Simulation summary

At the LDA level, orthorhombic CoMoSi4 (space group No. 67) shows a D(E) averaged from about 0.4 eV below to about 0.4 eV above EF of 0.477 states/eV per atom.
According to LDA, trigonal MnFe5Se6 (space group No. 164) (+2.4% biaxial strain in the (0001) plane) has a D(E) averaged from about 0.4 eV below to about 0.4 eV above EF of 1.095 states/eV per atom, a spin polarisation near the Fermi level of -19.39 %, a maximum atom-resolved spin moment of 2.800 Bohr magnetons and a half-trace of the in-plane stress tensor (compression negative) of 0.786 GPa.
At the PBE level, hexagonal TaMoCo4 (space group No. 187) shows a D(E) averaged from about 0.4 eV below to about 0.4 eV above EF of 1.493 states/eV per atom.
According to rSCAN, delta3-MoN (+2% biaxial strain in the (0001) plane) (remark: doubtful: the average over energy may be far from the value at the Fermi level itself, and can even change the other way) has a D(E) averaged from about 0.4 eV below to about 0.4 eV above EF of 0.372 states/eV per atom.
According to rev-vdW-DF2, cubic PdSe2 (+1.2% uniaxial strain along [001]) has a D(E) averaged from about 0.4 eV below to about 0.4 eV above EF of 0.566 states/eV per atom, an energy difference ΔE with respect to the unstrained lattice of 0.284 meV per atom and a uniaxial stress (tension positive) of 0.426 GPa.
According to LDA, Cr3SiO8 (space group Pmmm) has a D(E) averaged from about 0.4 eV below to about 0.4 eV above EF of 0.371 states/eV per atom, a spin polarisation near the Fermi level of 87.37 % and a maximum atom-resolved spin moment of 2.029 Bohr magnetons.
At the PBEsol level, trigonal Al2InGa3N3As3 (space group No. 157) (on the lattice of Al2InGa3N3P3) shows a D(E) averaged from about 0.4 eV below to about 0.4 eV above EF of 0.173 states/eV per atom.
According to PW91, Lu2Ni12P7 (space group P-6) has a D(E) averaged from about 0.4 eV below to about 0.4 eV above EF of 0.501 states/eV per atom.
At the LDA level, IrCo2Cu2Al10 (space group P4mm) (+3% biaxial strain in the (001) plane) shows a D(E) averaged from about 0.4 eV below to about 0.4 eV above EF of 0.440 states/eV per atom.
At the PBE+D3(BJ) level, HfTi4Se10 (space group P-3m1) (-0.8% biaxial strain in the (0001) plane) (remark: doubtful: the average over energy may be far from the value at the Fermi level itself, and can even change the other way) shows a D(E) averaged from about 0.4 eV below to about 0.4 eV above EF of 0.299 states/eV per atom.
At the PBEsol level, monoclinic MnPt3Ni2 (space group No. 10) shows a D(E) averaged from about 0.4 eV below to about 0.4 eV above EF of 1.324 states/eV per atom, a spin polarisation near the Fermi level of 20.58 % and a maximum atom-resolved spin moment of 3.322 Bohr magnetons.
At the r2SCAN level, hexagonal CeNi5 (space group No. 191) (at 12 GPa, started as P6/mmm) shows a D(E) averaged from about 0.4 eV below to about 0.4 eV above EF of 0.932 states/eV per atom, a spin polarisation near the Fermi level of -39.11 % and a maximum atom-resolved spin moment of 0.369 Bohr magnetons.
At the rev-vdW-DF2 level, hexagonal W4AlC3 (space group No. 194) shows a D(E) averaged from about 0.4 eV below to about 0.4 eV above EF of 0.570 states/eV per atom.
At the LDA level, monoclinic SnSi5C2Ge4 (space group No. 8) (+0.8% uniaxial strain along [100]) shows a D(E) averaged from about 0.4 eV below to about 0.4 eV above EF of 0.064 states/eV per atom, an energy difference ΔE with respect to the unstrained lattice of 0.530 meV per atom and a uniaxial stress (tension positive) of 1.180 GPa.
At the PBE level, tetragonal TiMoN (space group No. 119) shows a D(E) averaged from about 0.4 eV below to about 0.4 eV above EF of 0.600 states/eV per atom.
According to LDA, monoclinic Zr4Si5P3 (space group No. 6) (on the lattice of Zr4As5P3) has a D(E) averaged from about 0.4 eV below to about 0.4 eV above EF of 0.436 states/eV per atom.
According to r2SCAN+rVV10, orthorhombic TaW2MoS8 (space group No. 25) has a D(E) averaged from about 0.4 eV below to about 0.4 eV above EF of 0.204 states/eV per atom.
According to rev-vdW-DF2, orthorhombic FeTe (space group No. 67) (+1.2% biaxial strain in the (001) plane) has a D(E) averaged from about 0.4 eV below to about 0.4 eV above EF of 0.829 states/eV per atom, a maximum atom-resolved spin moment of 1.828 Bohr magnetons, an energy difference ΔE with respect to the unstrained lattice of 1.696 meV per atom and a half-trace of the in-plane stress tensor (compression negative) of 1.093 GPa. Experimentally, unstrained FeTe (P4/nmm) has an ordered moment of 2 μB (for Fe).
At the LDA+U level, monoclinic Hf2WTiO8 (space group No. 6) shows a D(E) averaged from about 0.4 eV below to about 0.4 eV above EF of 0.384 states/eV per atom and a maximum atom-resolved spin moment of 0.000 Bohr magnetons.
According to r2SCAN, monoclinic Mo3Ti4N7 (space group No. 12) has a D(E) averaged from about 0.4 eV below to about 0.4 eV above EF of 0.342 states/eV per atom.
According to rSCAN, ScBN2 (space group P-62m) has a D(E) averaged from about 0.4 eV below to about 0.4 eV above EF of 0.213 states/eV per atom.
According to PBEsol, Chevrel-phase NaMo6Se8 (+1% biaxial strain in the (10-10) plane) has a D(E) averaged from about 0.4 eV below to about 0.4 eV above EF of 0.540 states/eV per atom, an energy difference ΔE with respect to the unstrained lattice of 0.679 meV per atom and a half-trace of the in-plane stress tensor (compression negative) of 0.772 GPa.
According to PBE, tetragonal CoNi3Si8 (space group No. 123) (+2% biaxial strain in the (001) plane, other dimensions held) has a D(E) averaged from about 0.4 eV below to about 0.4 eV above EF of 0.241 states/eV per atom, an energy difference ΔE with respect to the unstrained lattice of 10.34 meV per atom and a half-trace of the in-plane stress tensor (compression negative) of 6.164 GPa.
At the r2SCAN level, orthorhombic ordered Zr0.5Ti0.5N (space group No. 65) shows a D(E) averaged from about 0.4 eV below to about 0.4 eV above EF of 0.383 states/eV per atom.